r²SCAN gives LaMnSbO (#129) an average La vibrational frequency ωav of 124 cm-1, an average Mn vibrational frequency ωav of 164 cm-1, an average Sb vibrational frequency ωav of 114 cm-1 and an average O vibrational frequency ωav of 340 cm-1.
r2SCAN with spin–orbit coupling gives hole carriers in KOH (#14) a Seebeck coefficient α for a doping density of 1e+18/cm³ at 600 K of 737 uV/K, a Seebeck coefficient α for a doping density of 1e+19/cm³ at 600 K of 539 uV/K, a Seebeck coefficient α for a doping density of 1e+20/cm³ at 600 K of 340 uV/K and a Seebeck coefficient α for a doping density of 1e+21/cm³ at 600 K of 144 uV/K.